First-principles data

compound, space group, system, method, remark, ∫(ρ↑ − ρ↓) dV over the atom's Voronoi cell [electrons]
monoclinic HfO2, P21/c, "Lu on Hf's site next to Sn on Hf's site, charge +1, spin 1, about C1 symmetry, nucleus: Hf with 7 O at 2.01 to 2.34 Å, 3.77 Å from the atom with the most spin", DD-PBE0 on HSE06 geometries, -, -0.016
HfZrO4, Pc, "C on O's site next to F on O's site, polar orthorhombic phase, Hf and Zr in alternate (001) planes, charge -2, spin 1/2, on the O site with 1 Hf and 2 Zr at a mean 2.11 Å and the O site with 2 Hf and 2 Zr at a mean 2.19 Å, about C1 symmetry, nucleus: Zr with 6 O at 2.11 to 2.43 Å and 1 F at 2.14 Å, with the most spin", DD-PBE0 on HSE06 geometries, -, 0.409
4H-SiC, P63mc, "Ru on Si's site, 4H polytype, charge +1, spin 1/2, on the hexagonal site of Si, about C1 symmetry, nucleus: Si with 4 C at 1.88 to 1.90 Å, 3.12 Å from the atom with the most spin", DD-PBE0 on HSE06 geometries, sensitive to the k-mesh, 0.015